DFT results

* NbTiSr2O6 [#123], -1.5% biaxial strain in the (001) plane: MACE-MPA-0 (machine-learned potential) (remark: without LO-TO splitting) highest optical phonon frequency at Γ 719 cm-1
* Zn2Mg [#227], on the lattice of MgCu2: GGA-PBEsol (remark: without LO-TO splitting) highest optical phonon frequency at Γ 358 cm-1
* Mn2SeTe [#156]: GGA-PBEsol (remark: not the ground state; without LO-TO splitting) highest optical phonon frequency at Γ 229 cm-1
* AlIn2AsSb2 [#156], +3% biaxial strain in the (0001) plane: DFT-LDA (remark: without LO-TO splitting) highest optical phonon frequency at Γ 311 cm-1
* ZnSiN2 [#160], -2% biaxial strain in the (0001) plane: GGA-PBE (remark: without LO-TO splitting) highest optical phonon frequency at Γ 1008 cm-1
* ZrSrCO [#156]: MACE-MPA-0 (machine-learned potential) (remark: without LO-TO splitting) highest optical phonon frequency at Γ 494 cm-1
* ZnAu2 [#227]: DFT-LDA (remark: without LO-TO splitting) highest optical phonon frequency at Γ 303 cm-1
* HfZrCN [P4/mmm]: PET-OMat-S (machine-learned potential) (remark: without LO-TO splitting) highest optical phonon frequency at Γ 540 cm-1
* Sn2SbIn [#225]: PET-OMAD-S (machine-learned potential) (remark: without LO-TO splitting) highest optical phonon frequency at Γ 90 cm-1
* MgZnO2 [P-4m2], +2.4% biaxial strain in the (100) plane, other dimensions held: GGA-PBE (remark: without LO-TO splitting) highest optical phonon frequency at Γ 486 cm-1
* Ge3SnO8 [P2/m]: GGA-PBEsol (remark: without LO-TO splitting) highest optical phonon frequency at Γ 794 cm-1
* tetrataenite (FeNi), at 5 GPa: SevenNet-l3i5 (machine-learned potential) (remark: without LO-TO splitting) highest optical phonon frequency at Γ 251 cm-1
* PbInTi6 [#187]: PET-OMAD-S (machine-learned potential) (remark: without LO-TO splitting) highest optical phonon frequency at Γ 260 cm-1
* Cd4S2SeTe [#156]: GGA-PBE (remark: without LO-TO splitting) highest optical phonon frequency at Γ 271 cm-1
* AlInO3 [#161], on the lattice of InGaO3: r2SCAN meta-GGA (remark: without LO-TO splitting) highest optical phonon frequency at Γ 628 cm-1
* BaAl2SnO6 [R32]: MACE-MPA-0 (machine-learned potential) (remark: without LO-TO splitting) highest optical phonon frequency at Γ 722 cm-1